Computed values

PBEsol gives AlInB2Sb2P2 (#25) (remark: doubtful: the cell and its end members may not have kept one structure) an enthalpy of mixing ΔH_mix from the Pmm2 end members InAlB2P4 and InAlB2Sb4 of 12.25 meV per atom.